We ran r2SCAN on HSE06 geometries on S on O's site next to Sn on Hf's site in monoclinic HfO2 (P21/c) (charge -1, spin 1/2, on the O site with 3 Hf at a mean 2.08 Å, about C1 symmetry, nucleus: O with 3 Hf at 2.09 to 2.24 Å and 1 Sn at 2.13 Å, 2.13 Å from the atom with the most spin) (remark: this charge is never the stable one) and found that its ¹⁷O NQCC is -2.06 MHz and its net spin within the atom's Voronoi cell is 0.066 electrons. When a strontium substitutional on hafnium paired with a scandium substitutional on hafnium in ordered Hf0.5Zr0.5O2 (No. 7) (polar orthorhombic phase, Hf and Zr in alternate (001) planes, charge 0, spin 1/2, about C1 symmetry, nucleus: O with 2 Hf at 2.04 to 2.13 Å and 1 Zr at 2.16 Å, 4.56 Å from the atom with the most spin) is calculated with r2SCAN on HSE06 geometries (remark: a lower, rearranged state exists), the ¹⁷O NQCC is 1.25 MHz and the net spin within the atom's Voronoi cell is 0.023 electrons. We ran r2SCAN on HSE06 geometries on a missing oxygen atom paired with silicon on the hafnium site in hafnon (HfSiO4) (charge +1, spin 1/2, about Cs symmetry, nucleus: O with 1 Si at 1.62 Å and 2 Hf at 2.12 to 2.28 Å, 1.62 Å from the atom with the most spin, mean of 2 alike) (remark: this charge is never the stable one) and found that its ¹⁷O NQCC is -2.91 MHz and its net spin within the atom's Voronoi cell is 0.055 electrons. We ran r2SCAN on HSE06 geometries on a zinc substitutional on aluminum paired with a hafnium substitutional on aluminum in α-Al2O3 (charge +1, spin 1/2, about C1 symmetry, nucleus: O with 3 Al at 1.82 to 1.94 Å and 1 Zn at 1.92 Å, 3.09 Å from the atom with the most spin) (remark: HSE06, which gave the structure, may spread the hole too far) and found that its ¹⁷O NQCC is 2.59 MHz and its net spin within the atom's Voronoi cell is 0.064 electrons. We ran r2SCAN on HSE06 geometries on Ge on Y's site next to a vacancy of O in cubic Y2O3 (Ia-3) (charge -2, spin 1/2, on the Y site with 6 O at a mean 2.28 Å, about C1 symmetry, nucleus: O with 1 Ge at 1.93 Å and 3 Y at 2.23 to 2.34 Å, 1.93 Å from the atom with the most spin) and found that its ¹⁷O NQCC is -4.83 MHz and its net spin within the atom's Voronoi cell is 0.059 electrons. We ran r2SCAN on HSE06 geometries on a titanium substitutional on gallium paired with a calcium substitutional on gallium in beta-Ga2O3 (charge +1, spin 1/2, on the Ga site with 6 O at a mean 2.00 Å and the Ga site with 6 O at a mean 2.00 Å, about C1 symmetry, nucleus: O with 3 Ga at 1.84 to 1.97 Å, 2.79 Å from the atom with the most spin) and found that its ¹⁷O NQCC is 3.41 MHz and its net spin within the atom's Voronoi cell is 0.101 electrons. When interstitial potassium in alpha-quartz SiO2 (No. 154) (charge 0, spin 1/2, about C1 symmetry, nucleus: O with 2 Si at 1.61 to 1.74 Å and 1 K at 2.40 Å, 1.74 Å from the atom with the most spin) is calculated with r2SCAN on HSE06 geometries (remark: this charge is never the stable one), the ¹⁷O NQCC is -6.08 MHz and the net spin within the atom's Voronoi cell is 0.023 electrons. We ran DFT-HSE06 on a gold substitutional on zirconium in monoclinic ZrO2 (No. 14) (charge +2, spin 1/2, about C1 symmetry, nucleus: O with 3 Zr at 2.07 to 2.13 Å, 2.66 Å from the atom with the most spin) (remark: the sign means little, as η is near 1) and found that its ¹⁷O NQCC is -0.56 MHz and its EFG asymmetry parameter η is 0.96.